Computed values

Task: estimate the r2SCAN molecular dynamics result for one impact of a neutral 25 eV Ar atom on β-Si3N4(0001) with 6.0 OH and 6.0 NH per nm² (incident along the normal, aimed at a point 0.1 Å from the highest Si atom, on a line that passes 0.96 Å from O 1.2 Å above the top and 1.84 Å from H 1.1 Å above the top, slab at 0 K) (remark: the total energy wasn't well conserved; one trajectory, not a mean).
Answer: kinetic energy of the atoms that stay (at the run's end, after 204 fs) 5.28 eV, gain in potential energy (at the run's end, after 204 fs) 6.70 eV and energy carried off by the damping that stands for the surrounding solid (at the run's end, after 204 fs) 8.98 eV

Q: What does r2SCAN molecular dynamics give for one impact of a neutral 25 eV Br atom on Br/Si(100)-(2×1) (two Br per dimer, one on each atom) (incident along the normal, aimed at a point 0.1 Å from the highest Si atom, on a line that passes 0.77 Å from Br 2.1 Å above the top and 0.10 Å from Si at the top, slab at 0 K) (remark: one trajectory, not a mean)?
A: The kinetic energy of the atoms that stay (at the run's end, after 516 fs) is 7.67 eV, the gain in potential energy (at the run's end, after 516 fs) is 9.30 eV and the energy carried off by the damping that stands for the surrounding solid (at the run's end, after 516 fs) is 8.06 eV.

Task: estimate the r2SCAN molecular dynamics result for one impact of a neutral 25 eV Ar atom on (110) face of tungsten, initially clean, with 7.1 Cl per nm² added (incident along the normal, on a line that passes 1.48 Å from Cl 1.9 Å above the top and 0.57 Å from W at the top, slab at 0 K) (remark: one trajectory, not a mean).
Answer: kinetic energy of the atoms that stay (at the run's end, after 253 fs) 6.63 eV, gain in potential energy (at the run's end, after 253 fs) 9.38 eV and energy carried off by the damping that stands for the surrounding solid (at the run's end, after 253 fs) 2.81 eV

Q: What does r2SCAN molecular dynamics give for one impact of a neutral 50 eV Ar atom on clean Cu(111) (incident at 55° from the normal, on a line that passes 1.03 Å from Cu at the top and 1.82 Å from Cu at the top, slab at 0 K) (remark: one trajectory, not a mean)?
A: The kinetic energy of the atoms that stay (at the run's end, after 206 fs) is 3.80 eV, the gain in potential energy (at the run's end, after 206 fs) is 2.98 eV and the energy carried off by the damping that stands for the surrounding solid (at the run's end, after 206 fs) is 6.78 eV.

Q: What does r2SCAN molecular dynamics give for one impact of a neutral 50 eV Xe atom on fluorinated (-111) surface of monoclinic HfO₂ with 18.3 fluorine atoms per square nanometer (incident along the normal, aimed at a point 0.1 Å from the highest Hf atom, on a line that passes 0.54 Å from F 1.8 Å above the top and 0.10 Å from Hf at the top, slab at 0 K) (remark: one trajectory, not a mean)?
A: The kinetic energy of the atoms that stay (at the run's end, after 550 fs) is 9.25 eV, the gain in potential energy (at the run's end, after 550 fs) is 13.71 eV and the energy carried off by the damping that stands for the surrounding solid (at the run's end, after 550 fs) is 26.15 eV.

Task: estimate the r2SCAN molecular dynamics result for one impact of a neutral 35 eV Ar atom on bare amorphous Al2O3 (incident along the normal, aimed at a point 0.1 Å from the middle of the widest gap between the top atoms, on a line that passes 0.60 Å from O 1.6 Å below the top and 1.78 Å from Al 1.7 Å below the top, slab at 0 K) (remark: one trajectory, not a mean; a learned potential made the glass).
Answer: kinetic energy of the atoms that stay (at the run's end, after 299 fs) 7.63 eV, gain in potential energy (at the run's end, after 299 fs) 12.97 eV and energy carried off by the damping that stands for the surrounding solid (at the run's end, after 299 fs) 11.89 eV